Calculated properties

Task: estimate the optB86b-vdW result for monoclinic BaPb2Zr3O9 (C2) (remark: doubtful: it includes the strain energy of another functional's geometry).
Answer: mixing energy relative to PbZrO3 and BaZrO3 in the Amm2 structure 2.930 meV atom⁻¹